At the r²SCAN+U shifted to the HSE06 gap level, Fe5O7F3 (Pmn21) shows a refractive index n_a at 589 nm of 2.84, a refractive index at 589 nm for light polarized along b of 3.11 and a refractive index along the c axis at 589 nm of 3.06.